* monoclinic ZrO₂ (space group P2₁/c, no. 14), iridium substitutional on zirconium, charge 0, spin 1/2, about C1 symmetry, nucleus: O with 1 Ir at 1.94 Å and 2 Zr at 2.07 to 2.19 Å, 1.94 Å from the atom with the most spin: r2SCAN on HSE06 geometries (remark: in a test radical the isotropic part was over 25% off the all-electron value) isotropic hyperfine parameter a for ¹⁷O -14.8 MHz, ¹⁷O anisotropic hfi parameter (A∥ − a)/2 -15.6 MHz